Simulation summary

[PBEsol] TiSiC2 (space group P3m1), P3m1 order with 38% unlike pairs (remark: doubtful: it includes the strain energy of another functional's geometry): energy relative to the P3m1 order with 25% unlike pairs = 26.60 meV/atom
[PBEsol] HgZnSe2 (space group P63mc), 50% unlike-species pairs, P3m1 ordering: energy relative to the P3m1 order with 25% unlike pairs = 1.014 meV/atom
[PBE] Ga2SbAs (space group P3m1), P3m1 order with 38% unlike pairs (remark: doubtful: it includes the strain energy of another functional's geometry): energy relative to the P3m1 order with 25% unlike pairs = 1.213 meV/atom
[PET-OMAD-S (machine-learned potential)] TaSiC2 (space group P3m1), 12% unlike-species pairs, P3m1 ordering: energy relative to the P3m1 order with 25% unlike pairs = -55.10 meV/atom
[LDA] In4Te2SeS (space group P3m1), 12% unlike-species pairs, P3m1 ordering: energy relative to the P3m1 order with 25% unlike pairs = -0.581 meV/atom
[PET-MAD-S 1.6 (machine-learned potential)] CdZnS2 (space group P3m1), 12% unlike-species pairs, P3m1 ordering: energy relative to the P3m1 order with 25% unlike pairs = 0.585 meV/atom
[PET-OMat-S (machine-learned potential)] In3GaAl2N6 (space group P3m1), 0% unlike-species pairs, P3m1 ordering: energy relative to the P3m1 order with 25% unlike pairs = -2.604 meV/atom
[PBE+D3(BJ)] 1T-PtSSe, 50% unlike-species pairs, P3m1 ordering: energy relative to the P3m1 order with 25% unlike pairs = -7.493 meV/atom
[LDA] HfSSe (space group P-3m1), 38% unlike-species pairs, P-3m1 ordering (remark: doubtful: it includes the strain energy of another functional's geometry): energy relative to the P3m1 order with 25% unlike pairs = -0.051 meV/atom
[PET-MAD-S 1.6 (machine-learned potential)] GaAlN2 (space group P3m1), 38% unlike-species pairs, P3m1 ordering: energy relative to the P3m1 order with 25% unlike pairs = -0.400 meV/atom